Q: What does PBEsol give for Si: silicon with 1 As and 1 B added, and 1 Si removed, in charge state −1, structure 458d4e?
A: The energy from the start is -0.44 eV.